## low-density a-InGaZnO4 (ρ = 5.24 g/cm³), O atom (neighbours Ga at 1.84 Å (which has 4 O), Ga at 1.89 Å (3 O), Zn at 1.99 Å (4 O); 2.87 Å from the defect) at an O vacancy (charge +1; the missing O was bonded to 2 Ga and 1 Zn; nearest metals Ga at 1.7 Å, Ga at 1.8 Å, Zn at 3.3 Å, Ga at 3.9 Å and In at 3.9 Å)
LAK on r2SCAN geometries results
remark: not checked against measurements; a learned potential made the glass; this form is never the stable one in HSE06
¹⁷O isotropic hyperfine coupling constant: -73.5 MHz
smallest-magnitude principal value of the ¹⁷O hyperfine tensor: -65.2 MHz
intermediate-magnitude principal value of the ¹⁷O hyperfine tensor: -65.4 MHz
largest-magnitude principal component of the oxygen-17 hyperfine interaction: -90.1 MHz

## reaction SiCl2OC(CH3)(CHC(CH3)(O))* → acac* + SiCl2* on Ni/Si-terminated NiSi(010) (axes b < a < c), acac: acetylacetonate
rev-vdW-DF2 results
remark: not checked against measurements
ΔE of reaction with adsorbates at infinite separation: -0.68 eV

## single V atom on freestanding 1H-MoS2 monolayer with an S divacancy formed by removing the top and bottom S atoms of one column
HSE06+rVV10 on r2SCAN+rVV10 geometries results
remark: not checked against measurements
activation energy for penetration of the sheet from the site where it lands: 3.02 eV

## neutral K atom interacting with a neutral Ca atom in vacuum, lowest-lying state found, measured from the free-atom dissociation limit
scalar-relativistic PBE0 results
remark: not checked against measurements
pair potential V(r) at r = 1.1 Å: 68.08 eV
pair potential V(r) at r = 1.2 Å: 48.59 eV
pair potential V(r) at r = 1.3 Å: 35.07 eV
pair potential V(r) at r = 1.4 Å: 25.52 eV
pair potential V(r) at r = 1.5 Å: 18.68 eV
pair potential V(r) at r = 1.6 Å: 13.77 eV